Crystal, Space group, Case, Functional, Remark, ΔE_sub [eV]
MgTiFe₄, F-43m, "silver replacing magnesium, 1 out of 4", PBEsol, doubtful, 0.59
PdCuTe₄, P2/m, "selenium replacing tellurium (next to 1 Cu and 2 Pd), 1 out of 32", r2SCAN, -, 0.04
Cr₃Si (trichromium silicide), Pm-3n, "hafnium replacing chromium, 1 out of 24", SevenNet-l3i5 (machine-learned potential), -, 1.00
BaCo₂S₃, Cmcm, "iodine replacing sulfur (4-fold site), 1 out of 12", HSE06, doubtful: it includes the strain energy of another functional's geometry, 1.76
TiPt₅P, P4/mmm, "tellurium replacing phosphorus, 1 out of 4", r2SCAN, -, 2.62
tetragonal germanium(IV) oxide, -, "palladium replacing germanium, 1 out of 16", r2SCAN+D3(BJ), doubtful: it includes the strain energy of another functional's geometry, 4.37
Ge₇SSe₃Te₃, Cm, "bismuth replacing germanium (site 2 of 7), 1 out of 28", PET-MAD-S 1.6 (machine-learned potential), -, 0.09
MgHg₂ZnTe₄, P3m1, "gold replacing zinc, 1 out of 4", HSE06, doubtful: it includes the strain energy of another functional's geometry, 1.58
LaPt₄CuGa₂, R-3m, "zinc replacing gallium, 1 out of 8", r2SCAN+SOC, -, 0.52
AuCu₅Sn₄Bi₂, P3m1, "silicon replacing bismuth (next to 6 Cu), 1 out of 6", r2SCAN+SOC, doubtful: it includes the strain energy of another functional's geometry, 0.25
HfSe₃ (hafnium triselenide), P2₁/m, "rhodium replacing hafnium, 1 out of 8", TM, doubtful: it includes the strain energy of another functional's geometry, 4.54
Zn₄S₂SeTe, Pm, "phosphorus replacing sulfur (site 1 of 2), 1-in-8 substitution, -2.4% biaxial epitaxial strain on (001), i.e. {10-10} referred to the hexagonal parent cell", r2SCAN, doubtful: it includes the strain energy of another functional's geometry, 1.93
CaCu₂O₃, Pmmn, "silver replacing copper, 1 out of 16", PET-OMAD-S (machine-learned potential), -, 1.06
Zr2Sn3S5Se5, P3m1, "I substituting for Se (site 5 of 5), 1 in 15", optB88-vdW, doubtful: it includes the strain energy of another functional's geometry, -0.05
Ti₃MoRu₂, P4/mmm, "gold replacing ruthenium, 1 out of 8", PET-OMat-S (machine-learned potential), -, 0.75
In₂PAs, Cm, "selenium replacing phosphorus (site 1 of 4), 1 out of 8", LDA, doubtful: it includes the strain energy of another functional's geometry, 0.03
Sr₃CaIrO₆, R-3c, "sulfur replacing oxygen, 1 out of 24", r2SCAN+D3(BJ), doubtful: it includes the strain energy of another functional's geometry, 2.37
Nb10Si7, P-31m, "As substituting for Si (6-fold site), 1 in 14", LDA, doubtful: it includes the strain energy of another functional's geometry, 0.04
Mg₄YAu₅, P4/mmm, "cadmium replacing magnesium (next to 8 Au and 6 Mg), 1 out of 16", PBEsol, -, 0.72
L21 MnCo₂Si, -, "lithium replacing cobalt, 1 out of 16", HSE06, doubtful: it includes the strain energy of another functional's geometry, 0.80
V3Co, Pm-3n, "Bi substituting for V, 1 in 24", LDA, doubtful: it includes the strain energy of another functional's geometry, 2.09
V₆AlGe, Pm-3, "gallium replacing germanium, 1 out of 4", MACE-MPA-0 (machine-learned potential), -, 0.49
LiLa₂FeO₆, R-3, "lutetium replacing lanthanum, 1 out of 8", MS0, not the ground state; doubtful: it includes the strain energy of another functional's geometry, 0.91
Ga8PAs5Sb2, Pmm2, "Bi substituting for As (site 2 of 3), 1 in 10", HSE06, doubtful: it includes the strain energy of another functional's geometry, 1.20
chalcopyrite copper indium disulfide, -, "bismuth replacing sulfur, 1 out of 16", HSE06, doubtful: it includes the strain energy of another functional's geometry, 2.54
Ag₄CdGe₂S₇, Cc, "chlorine replacing sulfur (site 6 of 7), 1 out of 14", HSE06, -, 0.30
Sc2GaAl3N6, P4mm, "Ti substituting for Sc (site 1 of 2), 1 in 8", PET-OMat-S (machine-learned potential), -, 0.23
Mg4Ag2Cu, R-3m, "Al substituting for Mg (11-fold site), 1 in 16", HSE06, -, 0.01
Hf2Si, I4/mcm, "Cu substituting for Hf, 1 in 16", OFR2, doubtful: it includes the strain energy of another functional's geometry, 2.67
RuIrNi₂Al₄, R-3m, "indium replacing iridium, 1 out of 4", r2SCAN-L, doubtful: it includes the strain energy of another functional's geometry, 3.63
Sn₂STe, Pmc2₁, "selenium replacing tellurium, 1 out of 8", r2SCAN, -, -0.46
B2 VRu, -, "nickel replacing vanadium, 1 out of 16", rMS-RPBEl, doubtful: it includes the strain energy of another functional's geometry, -0.35